Calculated properties

According to r2SCAN+rVV10, tetragonal TaRu(101) on top of monoclinic ZnWO4(010) has a shortest nearest-neighbor distance across the interface of 2.03 angstrom and a dipole-induced potential shift at the interface of 0.571 eV. According to r2SCAN+rVV10, cubic TiC(100) on top of tetragonal HfGeO4(001) has a shortest nearest-neighbor distance across the interface of 2.01 angstrom and a dipole-induced potential shift at the interface of -0.391 eV. At the r2SCAN+rVV10 level, hexagonal Re(10-11) on top of cubic LaAlO3(110) shows a shortest nearest-neighbor distance across the interface of 2.01 angstrom and a dipole-induced potential shift at the interface of 1.69 eV. At the r2SCAN+rVV10 level, hexagonal Tl(10-10) on top of hexagonal WSe2(0001) shows a shortest nearest-neighbor distance across the interface of 3.24 angstrom and a dipole-induced potential shift at the interface of -0.414 eV. At the r2SCAN+rVV10 level, Pm-3m VRh3(100) on C2221 Y3TaO7(010) shows a shortest nearest-neighbor distance across the interface of 1.72 angstrom and a dipole-induced potential shift at the interface of 0.757 eV. According to r2SCAN+rVV10, tetragonal Sn(110) on top of orthorhombic InS(010) has a shortest nearest-neighbor distance across the interface of 2.52 angstrom and a dipole-induced potential shift at the interface of -1.44 eV. At the r2SCAN+rVV10 level, P4/mmm TiAlN2(001) [rock salt (100)] on R3m GeTe(11-20) shows a shortest nearest-neighbor distance across the interface of 2.65 angstrom and a dipole-induced potential shift at the interface of -2.60 eV. At the r2SCAN+rVV10 level, cubic Na(110) on top of hexagonal NiAs(10-11), coincidence cell 3 shows a shortest nearest-neighbor distance across the interface of 2.79 angstrom and a Φ(Na) − Φ(NiAs) of -1.77 eV. According to r2SCAN+rVV10, cubic Pt(110) on top of monoclinic Bi2In4S9(001) has a shortest nearest-neighbor distance across the interface of 2.28 angstrom and a dipole-induced potential shift at the interface of 0.451 eV. According to r2SCAN+rVV10, tetragonal TiAlN2(001) [rock salt (100)] on top of cubic ZnCr2O4(100) has a shortest nearest-neighbor distance across the interface of 1.74 angstrom and a dipole-induced potential shift at the interface of -3.53 eV. At the r2SCAN+rVV10 level, hexagonal Mg(10-11) on top of tetragonal InGaP2(100) [zincblende (110)] shows a shortest nearest-neighbor distance across the interface of 2.57 angstrom and a dipole-induced potential shift at the interface of -0.661 eV. At the r2SCAN+rVV10 level, cubic Al(111) on top of orthorhombic Si2N2O(010), coincidence cell 3 shows a shortest nearest-neighbor distance across the interface of 1.86 angstrom and a dipole-induced potential shift at the interface of -1.37 eV. At the r2SCAN+rVV10 level, hexagonal Nb2AlC(0001) on top of orthorhombic Sb2Se3(101) shows a shortest nearest-neighbor distance across the interface of 2.51 angstrom and a dipole-induced potential shift at the interface of -0.512 eV. According to r2SCAN+rVV10, orthorhombic ScGe(010) on top of cubic CuCl(110) has a shortest nearest-neighbor distance across the interface of 2.33 angstrom and a dipole-induced potential shift at the interface of -0.905 eV. At the r2SCAN+rVV10 level, cubic Cu(100) on top of monoclinic Ca3WO6(001) shows a shortest nearest-neighbor distance across the interface of 1.94 angstrom and a dipole-induced potential shift at the interface of 2.14 eV. At the r2SCAN+rVV10 level, cubic TaC(100) on top of trigonal HfSe2(0001) shows a shortest nearest-neighbor distance across the interface of 2.84 angstrom and a dipole-induced potential shift at the interface of -1.33 eV. At the r2SCAN+rVV10 level, P-31m Ta2N(10-10) on Fd-3m Y2Ti2O7(100) shows a shortest nearest-neighbor distance across the interface of 1.92 angstrom and a dipole-induced potential shift at the interface of -0.646 eV. According to r2SCAN+rVV10, cubic CoSi2(111) on top of orthorhombic ScAlN2(110) [wurtzite (10-10)] has a shortest nearest-neighbor distance across the interface of 1.79 angstrom and a dipole-induced potential shift at the interface of 2.79 eV. According to r2SCAN+rVV10, cubic NiSi2(111) on top of monoclinic Nb2O5(111) has a shortest nearest-neighbor distance across the interface of 1.71 angstrom and a dipole-induced potential shift at the interface of 0.232 eV. According to r2SCAN+rVV10, cubic DyH2(111) on top of cubic Si(110) has a shortest nearest-neighbor distance across the interface of 2.72 angstrom and a dipole-induced potential shift at the interface of -2.24 eV. At the r2SCAN+rVV10 level, cubic AuZn(100) on top of tetragonal KAlF4(001) shows a shortest nearest-neighbor distance across the interface of 2.30 angstrom and a dipole-induced potential shift at the interface of 1.90 eV. At the r2SCAN+rVV10 level, cubic TiN(100) on top of orthorhombic Ba2ZnAs2(010) shows a shortest nearest-neighbor distance across the interface of 2.98 angstrom and a dipole-induced potential shift at the interface of 0.718 eV. At the r2SCAN+rVV10 level, Pnma PtSi(011) on Pnma TaVO5(100) shows a shortest nearest-neighbor distance across the interface of 1.63 angstrom and a dipole-induced potential shift at the interface of -0.903 eV. According to r2SCAN+rVV10, hexagonal ScTe(10-10) on top of trigonal CaMg2Bi2(0001) has a shortest nearest-neighbor distance across the interface of 2.74 angstrom and a dipole-induced potential shift at the interface of 0.191 eV. According to r2SCAN+rVV10, tetragonal HfO2(101) on top of cubic C(110), coincidence cell 2 has a shortest nearest-neighbor distance across the interface of 1.40 angstrom. At the r2SCAN+rVV10 level, cubic Pt(100) on top of tetragonal CuBS2(110) shows a shortest nearest-neighbor distance across the interface of 2.07 angstrom and a dipole-induced potential shift at the interface of 0.928 eV. According to r2SCAN+rVV10, P4/mmm MnPd(001) on R-3m CuAlO2(01-12) has a shortest nearest-neighbor distance across the interface of 2.04 angstrom and a dipole-induced potential shift at the interface of 0.838 eV. According to r2SCAN+rVV10, hexagonal Co(0001) on top of hexagonal BN(0001) has a shortest nearest-neighbor distance across the interface of 2.15 angstrom and a dipole-induced potential shift at the interface of 1.53 eV. According to r2SCAN+rVV10, cubic Al(100) on top of orthorhombic BeO2H2(001) has a shortest nearest-neighbor distance across the interface of 1.93 angstrom and a dipole-induced potential shift at the interface of 1.70 eV. At the r2SCAN+rVV10 level, tetragonal MoO2(100) on top of rhombohedral MgPdF6(01-12) shows a shortest nearest-neighbor distance across the interface of 1.86 angstrom and a dipole-induced potential shift at the interface of -1.67 eV. According to r2SCAN+rVV10, orthorhombic YGe(111) on top of trigonal CaZn2P2(0001) has a shortest nearest-neighbor distance across the interface of 2.42 angstrom and a dipole-induced potential shift at the interface of -0.531 eV. According to r2SCAN+rVV10, P63/m LaBr3(10-10) on Fd-3m Si(111) has a shortest nearest-neighbor distance across the interface of 2.46 angstrom.